First-principles data

Au1 Pd1 Sc2 (No. 123) / HSE / near-Fermi-level density of states (DOS, window half-width ≈ 0.2 eV): 0.513 states/eV per atom / mean magnitude of the group velocity on the Fermi surface: 7.100 10⁵ m/s / Hill-averaged shear modulus GH: 42.64 GPa / Hill Young's modulus EH: 113.9 GPa / elastic stiffness c11: 172.8 GPa / elastic stiffness c12: 82.76 GPa